At the PBEsol+D3(BJ) level, 87R-SiC (+1.5% uniaxial strain along [1-100]) shows a calculated band gap of 1.77 eV. Experiment gives unstrained SiC (α (hexagonal), P63mc) a band gap of 3.1 eV. At the r2SCAN level, SiP2O6F2 (space group P-3) shows a calculated band gap of 7.38 eV. According to HSE06, Ag4PbGeSe2Te4 (space group Cm) has a calculated band gap of 0.00 eV. At the rev-vdW-DF2 level, ordered GaTe0.25Se0.75 (space group Cm, No. 8) (+0.8% uniaxial strain along [010]) shows a calculated band gap of 0.43 eV. According to TASK, Zr3MoC4 (space group I4/mmm, No. 139) (on the lattice of Ti3MoC4) has a calculated band gap of 0.00 eV. At the vdW-DF level, ReSnTeS2Se (space group Cm, No. 8) (-1.5% biaxial strain in the (010) plane) shows a calculated band gap of 0.00 eV. According to HSE06, TiTaAl (space group P63/mmc, No. 194) has a calculated band gap of 0.00 eV. At the HSE06 level, MgLa3Fe (space group Pm-3m, No. 221) shows a calculated band gap of 0.00 eV.